## diamond cubic Si, substitutional niobium (Nb<sub>Si</sub>), net magnetization 1 μB (q = 0), 2 μB (q = -1)
HSE06 results
remark: such values missed their lab check
PL FWHM (0 K, electron capture, initial charge 0): 0.07 eV
emission linewidth at 0 K for hole capture by the -1 charge state: 0.07 eV

## amorphous In-Ga oxide (In:Ga = 3:1), In atom (neighbours O at 2.12, 2.13, 2.22, 2.27 and 2.44 Å; H at 1.88 Å; nearest metal In at 3.14 Å; 1.88 Å from the defect) at an O vacancy holding one H (charge +1; as H on metal; the missing O was bonded to 4 In; nearest metals In at 2.0 Å, In at 2.4 Å, In at 2.5 Å, In at 2.6 Å and In at 3.2 Å)
HSE06 on r²SCAN geometries results
remark: such values missed their lab check, which had only other elements; a learned potential made the glass
¹¹⁵In nuclear quadrupole coupling constant (C_Q): -262 MHz
asymmetry parameter of the nuclear quadrupole interaction: 0.10

## cubic diamond (C), carbon–silicon complex (C<sub>i</sub>–Si<sub>C</sub>), charge -2, atom: C with 3 C at 1.33 to 1.39 Å, part of the defect
PBEsol ΔSCF on r²SCAN geometries results
remark: such values missed their lab check
C 1s core-level shift relative to the perfect crystal: -6.99 eV

## tetragonal (P42/nmc) ZrO2 with Sc on 6.25% of the cation sites and compensating vacancies on 1.56% of the O sites, stress-free, one quasi-random Zr30Sc2O63 cell
PBEsol results
remark: the same calculation in r2SCAN+rVV10 missed its lab check
energy above the polar orthorhombic phase (Pca2_1): 10.0 meV per formula unit

## oxygen vacancy in amorphous In–Ga–Zn–O (In:Ga:Zn = 1:2:1), S3 (171-atom structural model)
r²SCAN results
remark: a learned potential made the glass; not checked against measurements; corrected for the glass's own relaxation
long-range E<sub>m</sub> from the lowest-energy site in the +2 charge state: 1.43 eV

## CH* on Ru/Si-terminated RuSi(110) (CsCl-type), 0.97 nm² surface supercell
rev-vdW-DF2 results
remark: not checked against measurements
average formation energy per adsorbed species at 12.3 per square nanometre, relative to CH<sub>4</sub> and H<sub>2</sub> in the gas phase: 1.76 eV

## amorphous 1:1:2 indium-gallium-zinc oxide, O atom (bonded to 3 Zn at 1.83 to 1.92 Å), melt-quench model no. 1, without defects
HSE06 on r²SCAN geometries results
remark: such values missed their lab check; a learned potential made the glass
¹⁷O quadrupolar coupling constant C_Q: 4.73 MHz

## gas-phase ion-pair formation e⁻ + Nb(NtBu)F2 → NbF2⁻ + NtBu⁺ (rearranged) + e⁻
B2GP-PLYP-D3(BJ)//ωB97X-D3(BJ) results
remark: not checked against measurements
thermodynamic threshold energy at 0 K: 10.48 eV

## amorphous InGaZnO4 of low density (5.24 g/cm³), O atom (neighbours Ga at 1.86 Å (which has 3 O), Ga at 1.88 Å (4 O), In at 2.24 Å (6 O); 3.08 Å from the defect) at an O vacancy (charge +1; the missing O was bonded to 1 Ga and 2 Zn; nearest metals Ga at 1.9 Å, Zn at 2.3 Å, Zn at 2.3 Å, Zn at 3.1 Å and In at 3.7 Å)
HSE06 on r²SCAN geometries results
remark: not checked against measurements; a learned potential made the glass; this form is never the stable one in HSE06
Fermi contact coupling A<sub>iso</sub> of ¹⁷O: -88.0 MHz
principal value of A(¹⁷O) with the smallest magnitude: -79.0 MHz
principal ¹⁷O HFCC (middle in magnitude): -80.0 MHz
principal ¹⁷O hyperfine coupling constant of largest magnitude: -106 MHz

## Al2O3 on GaN(0001), O atom (bonded to 3 Al at 1.73 to 1.84 Å; 1.4 Å from the defect's centre; 3.6 Å into the amorphous Al2O3 from the interface at the Ga face (0001) of GaN) at an O vacancy (charge +2; 2.7 Å into the amorphous Al2O3 from the interface at the Ga face (0001) of GaN) in a stack
HSE06 ΔSCF results
remark: atoms' shifts narrowly missed their lab check; one small model of the interface; the glass has partly ordered; includes a wider rearrangement of the stack; atoms move off their sites
ΔE<sub>B</sub>(O 1s) referenced to the average line position inside the a-Al<sub>2</sub>O<sub>3</sub> layer without the defect: 0.81 eV

## CO_ads on iridium (111)
RPBE//rev-vdW-DF2 results
remark: the same calculation in rev-vdW-DF2 missed its lab check on binding energies
Gibbs adsorption energy within the harmonic approximation at 200 °C and 10 Pa: -0.63 eV
Gibbs adsorption energy within the harmonic approximation at 300 °C and 10 Pa: -0.39 eV
Gibbs adsorption energy within the harmonic approximation at 400 °C and 10 Pa: -0.16 eV

## gaseous MoCl(CO)5⁺, cation of: pentacarbonylchloromolybdenum
ωB97M-V//ωB97X-D3(BJ) results
spin multiplicity of the ground state: 3